DFT results

| Compound | Symmetry | Theory | Remark | Result | lab value |
|---|---|---|---|---|---|
| Hg3ZrSe2Br6 | P-3m1 | r2SCAN+rVV10 | - | energy above hull 13 meV/atom; cohesive energy 2.79 eV/atom; density 5.81 g/cm³; formation energy with spin-orbit coupling -0.913 eV/atom | Hg3ZrSe2Br6 (phase not stated): density = 6.16 g/cm³ (calculated from lattice parameters, X-ray density) |
| Y3Ir2PdIn3 | P-62m | r²SCAN | - | shear modulus 36.5 GPa; Young's modulus 98.6 GPa; Poisson ratio 0.35; density 9.55 g/cm³; hydrostatic bulk modulus 111 GPa; universal anisotropy index 0.61 | - |
| tetragonal BaTe2 | I4/mcm, #140 | r²SCAN | - | r2SCAN gap without the coupling 0.75 eV | - |
| monoclinic NpTl5O6 | C2/m, #12 | r²SCAN | - | electron density of states mass 29 m_e; effective density of conduction states at 300 K 3.9e+21 per cm³; distance to the next conduction band 0.70 eV; hole mass 1.3 m_e; hole density of states mass 1.3 m_e; effective density of valence states at 300 K 3.8e+19 per cm³ | - |
| rhombohedral CmI3 | R-3, #148 | r2SCAN+rVV10 shifted to the HSE06 gap | - | onset of direct absorption at 1 per μm 4.18 eV; calculated onset above band gap 0.42 eV; onset of direct absorption at 10 per μm 4.33 eV; direct absorption at 589 nm 0.00 per μm; efficiency of an ideal solar cell 0.5 μm thick by direct absorption 0.0 % | - |
| Ir5Zn2GaB2 | P4/mbm | r²SCAN | metallic, and in good metals electrons carry most of the heat | bulk over shear modulus 2.40; longitudinal sound speed 5.07 km/s; transverse sound speed 2.62 km/s; mean sound speed 2.94 km/s; Debye temperature 375 K; minimum lattice thermal conductivity 1.1 W/(m K) | - |
| melilite-type CdBa2Ge2O7 | - | r2SCAN with spin–orbit coupling | - | valence spin splitting 0.00 meV; conduction spin splitting 0.00 meV | - |
| monoclinic TiInCu3Te4 | P21/m, #11 | r2SCAN+rVV10 | - | mean Bader basin volume (Cu) 14.7 Å³; mean Bader basin volume (In) 33.4 Å³; mean Bader basin volume (Ti) 11.6 Å³; mean Bader basin volume (Te) 36.5 Å³ | - |
| tetragonal MnCuSbO6 | P42nm, #102 | r2SCAN+U | - | bulk over shear modulus 1.99; longitudinal sound speed 7.65 km/s; transverse sound speed 4.20 km/s; mean sound speed 4.68 km/s; Debye temperature 643 K; minimum lattice thermal conductivity 1.9 W/(m K) | - |
| orthorhombic Bi3Au2Ca3 | Cmcm, #63 | r2SCAN+rVV10 | - | interband ε2 (0.5 eV) 23; interband ε2 (0.75 eV) 24; interband ε2 (1 eV) 17; interband ε2 (1.25 eV) 15; interband ε2 (1.5 eV) 14; interband ε2 (2 eV) 20 | - |
| KBPO4F | Cc | r²SCAN | - | elastic constant (C44) 21.6 GPa; elastic constant (C55) 21.4 GPa; elastic constant (C66) 45.3 GPa; elastic constant (C15) 1.8 GPa; elastic constant (C25) -0.3 GPa; elastic constant (C35) 1.2 GPa | - |
| hexagonal Sc4AuC2Bi | P-6m2, #187 | HSE06 | - | calculated band gap 0.00 eV | - |